{"formula": "VMnN (vanadium manganese nitride)", "sg": "I-4m2, no. 119", "xc": "DFT (PBE)", "remark": "doubtful", "D(E) averaged from about 0.2 eV below to about 0.2 eV above E_F [states/eV per atom]": 0.657, "DOS spin polarization near E_F [%]": 2.84, "maximum local spin moment [Bohr magnetons]": 2.164}
{"formula": "Sn2CdSeTe2", "sg": "P3m1, no. 156", "case": "constrained to the Sn2GeSeTe2 lattice", "xc": "DFT (PBEsol)", "remark": "doubtful", "D(E) averaged from about 0.2 eV below to about 0.2 eV above E_F [states/eV per atom]": 0.130}
{"formula": "Co-Ni-Al compound CoNiAl2", "sg": "P4/mmm, no. 123", "case": "-3.6% biaxial strain parallel to (110), zero out-of-plane strain", "xc": "DFT (PBE)", "D(E) averaged from about 0.2 eV below to about 0.2 eV above E_F [states/eV per atom]": 0.602, "⟨v_F⟩ [10⁵ m/s]": 4.061, "DOS spin polarization near E_F [%]": 4.50, "maximum local spin moment [Bohr magnetons]": 0.208, "strain energy [meV atom⁻¹]": 36.11, "average in-plane normal stress (+ tensile, − compressive) [GPa]": -14.12}
{"formula": "SnSSe", "sg": "R3m, no. 160", "xc": "DFT (PBE)", "D(E) averaged from about 0.2 eV below to about 0.2 eV above E_F [states/eV per atom]": 0.322, "⟨v_F⟩ [10⁵ m/s]": 5.703}
{"formula": "Ce-Pt-Ga compound CePtGa3", "sg": "I-4m2, no. 119", "xc": "WC", "remark": "doubtful", "D(E) averaged from about 0.2 eV below to about 0.2 eV above E_F [states/eV per atom]": 1.401, "DOS spin polarization near E_F [%]": 59.98}
{"formula": "PdPtNi2O4 (palladium platinum nickel oxide)", "sg": "C2/m, no. 12", "xc": "DFT (PBE)", "D(E) averaged from about 0.2 eV below to about 0.2 eV above E_F [states/eV per atom]": 0.667}
{"formula": "CuZn2O3 (copper zinc oxide)", "sg": "P3m1, no. 156", "xc": "DFT (PBE)", "D(E) averaged from about 0.2 eV below to about 0.2 eV above E_F [states/eV per atom]": 0.484}
{"formula": "WMoN2 (tungsten molybdenum nitride)", "sg": "P-3m1, no. 164", "case": "+2.25% [1-100]/[0001] shear strain", "xc": "revTPSS", "D(E) averaged from about 0.2 eV below to about 0.2 eV above E_F [states/eV per atom]": 0.432, "⟨v_F⟩ [10⁵ m/s]": 7.419}
{"formula": "W-Mo-Ru compound W3MoRu2", "sg": "Amm2, no. 38", "xc": "WC+SOC", "D(E) averaged from about 0.2 eV below to about 0.2 eV above E_F [states/eV per atom]": 0.834}
{"formula": "PdNiGe2 (palladium nickel germanide)", "sg": "Pmn21, no. 31", "xc": "rSCAN", "D(E) averaged from about 0.2 eV below to about 0.2 eV above E_F [states/eV per atom]": 0.253}
{"formula": "Zn6As3P", "sg": "R-3m, no. 166", "xc": "DFT (PBEsol)", "D(E) averaged from about 0.2 eV below to about 0.2 eV above E_F [states/eV per atom]": 0.192}
{"formula": "Li-Mg compound Li4Mg", "sg": "C2/m, no. 12", "case": "-3% biaxial strain parallel to (001)", "xc": "LDA (VWN)", "D(E) averaged from about 0.2 eV below to about 0.2 eV above E_F [states/eV per atom]": 0.492}